Simulation summary

According to ωB97X-D3(BJ), the gas-phase silylation reaction MoOCl₄ + SiH₂Cl₂ → MoO(SiHCl₂)Cl₃ + HCl has a length of the reacting Mo–Cl bond in the first reactant of 2.27 Å, a Mayer's bond order for the reacting molybdenum-chlorine bond in the first-listed reactant of 1.09, a Mo partial charge in the first reactant (Hirshfeld scheme) of 0.82 e, a bond distance d(H–Si) (reactant 2, reacting bond) of 1.47 Å and a H–Si Mayer bond order in the second reactant (reacting bond) of 0.94. According to ωB97X-D3(BJ), the gas-phase ligand exchange MoCl5 + SiH3N(CH3)2 → Mo(N(CH3)2)Cl4 + SiH3Cl has a length of the reacting Mo–Cl bond in the first reactant of 2.28 Å, a Mayer's bond order for the reacting molybdenum-chlorine bond in the first-listed reactant of 1.13, a Mo partial charge in the first reactant (Hirshfeld scheme) of 0.65 e, a bond distance d(Si–N) (reactant 2, reacting bond) of 1.72 Å, a Si–N Mayer bond order in the second reactant (reacting bond) of 1.11 and a Hirshfeld partial charge on the Si atom of the second reactant of 0.34 e. According to ωB97X-D3(BJ), MoCl₅ + AlH(CH₃)₂ → MoHCl₄ + Al(CH₃)₂Cl (gas-phase ligand exchange) has a length of the reacting Mo–Cl bond in the first reactant of 2.28 Å, a Mayer's bond order for the reacting molybdenum-chlorine bond in the first-listed reactant of 1.13, a Mo partial charge in the first reactant (Hirshfeld scheme) of 0.65 e, a bond distance d(Al–H) (reactant 2, reacting bond) of 1.59 Å, an Al–H Mayer bond order in the second reactant (reacting bond) of 0.94 and a Hirshfeld partial charge on the Al atom of the second reactant of 0.55 e. According to ωB97X-D3(BJ), MoO₂F₂ + SiH₂Cl₂ → MoO₂ClF + SiH₂ClF (gas-phase ligand exchange) has a newly formed Mo–Cl bond distance in product 1 of 2.24 Å, a Mayer bond index for the Mo-Cl bond formed in the first product of 0.99, a Hirshfeld charge of Mo in the first product of 0.99 e, a r_Si–F (new bond in product 2) of 1.59 Å, a Mayer bond order of the new Si-F bond in the second product of 1.11 and a Si Hirshfeld charge (product 2) of 0.44 e. At the ωB97X-D3(BJ) level, the saddle point for the gas-phase MoOCl₃ + BH₃ → MoH(O)Cl₂ + BH₂Cl ligand-exchange reaction (doublet path, step 2 of 2) shows a length of the Mo–Cl bond that is cleaved in the reaction of 3.06 Å, a MBO(Mo–Cl) for the bond broken during the reaction of 0.15, a length of the B–H bond that is cleaved in the reaction of 1.32 Å, a MBO(B–H) for the bond broken during the reaction of 0.57, a Mo-H internuclear distance for the bond formed in going from reactants to products of 1.86 Å and a Mayer bond index of the Mo-H bond that the reaction creates of 0.37. According to ωB97X-D3(BJ), the pre-reaction complex for the gas-phase reaction MoOCl₄ + Si(NH₂)(OSiH₃)₃ → MoO(NHSi(OSiH₃)₃)Cl₃ + HCl (singlet; second reactant: a molecular model of an amino group on oxide; surface modeled: silicon oxynitride) has a length of the Mo–Cl bond that is cleaved in the reaction of 2.29 Å, a MBO(Mo–Cl) for the bond broken during the reaction of 1.09, a length of the H–N bond that is cleaved in the reaction of 1.02 Å, a MBO(H–N) for the bond broken during the reaction of 0.91, a Mo-N internuclear distance for the bond formed in going from reactants to products of 2.44 Å and a Mayer bond index of the Mo-N bond that the reaction creates of 0.36. At the ωB97X-D3(BJ) level, gaseous MoCl2I⁺ (triplet, cation of: dichloroiodomolybdenum) shows a Mo–Cl distance (center to ligand) of 2.155 Å, a Mo–I distance of 2.476 Å, a ∠Cl–Mo–Cl of 133 degrees and a θ(Cl–Mo–I) of 114 degrees. At the ωB97X-D3(BJ) level, gaseous MoCl2(NCMe) (name: (acetonitrile)dichloromolybdenum) shows a Mo–Cl distance (center to ligand) of 2.255 Å, a Mo–N distance of 1.947 Å, a ∠Cl–Mo–Cl of 123 degrees and a θ(Cl–Mo–N) of 118 degrees. According to ωB97X-D3(BJ), the saddle point for the gas-phase MoCl₅ + Si₂H₆ → MoHCl₄ + SiH₃SiH₂Cl ligand-exchange reaction (doublet path) has a bond-breaking Mo···Cl distance of 2.49 Å, a Mayer bond order of the breaking Mo–Cl bond of 0.66, a bond-breaking Si···H distance of 1.66 Å, a Mayer bond order of the breaking Si–H bond of 0.36, an interatomic distance R(Mo-H) of the incipient bond of 1.75 Å and a MBO of the forming Mo–H bond of 0.52. According to ωB97X-D3(BJ), gaseous MoCl3I⁺ (doublet, cation of: trichloroiodomolybdenum) has a Mo–Cl distance (center to ligand) of 2.158 Å, a Mo–I distance of 2.467 Å, a smallest angle between two Mo–Cl bonds at the same Mo atom of 107 degrees, a ∠(Cl–Mo–Cl)_max of 115 degrees, a min ∠Cl-Mo-I of 107 degrees and a largest Cl–Mo–I bond angle of 108 degrees. At the ωB97X-D3(BJ) level, MoO₂Cl₂ + BH₃ → MoH(O)₂Cl + BH₂Cl (gas-phase ligand exchange) shows a length of the reacting Mo–Cl bond in the first reactant of 2.24 Å, a Mayer's bond order for the reacting molybdenum-chlorine bond in the first-listed reactant of 1.00, a Mo partial charge in the first reactant (Hirshfeld scheme) of 0.89 e, a bond distance d(B–H) (reactant 2, reacting bond) of 1.20 Å, a B–H Mayer bond order in the second reactant (reacting bond) of 0.98 and a Hirshfeld partial charge on the B atom of the second reactant of 0.18 e. At the ωB97X-D3(BJ) level, the MoCl₄ + N₂H₄ → Mo(NH₂NH)Cl₃ + HCl TS (protolysis, gas phase) (triplet path) shows a bond-breaking Mo···Cl distance of 2.67 Å, a Mayer bond order of the breaking Mo–Cl bond of 0.42, a bond-breaking H···N distance of 1.68 Å, a Mayer bond order of the breaking H–N bond of 0.10, an interatomic distance R(Mo-N) of the incipient bond of 2.04 Å and a MBO of the forming Mo–N bond of 1.30.